Computed values

Crystal & Symmetry & Case & Functional & Result \\
\hline
TaMo2 & Cmcm & with the lattice vectors of WMo2 & DFT (PBEsol) & phonon-limited resistivity at 300 K 4.6 μΩ cm \\
K2PtS2 & Immm & (010)-plane biaxial strain: +3% & r2SCAN meta-GGA & energy relative to the unstrained cell 13.07 meV/atom; mean in-plane stress, positive in tension 2.807 GPa \\
SrEuCu2As2 & P-3m1 & - & DFT (PBEsol) & elastic constant C13 39.52 GPa; elastic constant C33 89.56 GPa; elastic constant C44 42.82 GPa; largest spin moment on one atom 6.778 μB; Poisson's ratio (Hill average) 0.226; longitudinal speed of sound in a polycrystal 4.394 km/s \\
In4P2AsSb & I-4 & - & r2SCAN meta-GGA & formation energy -0.33 eV per atom \\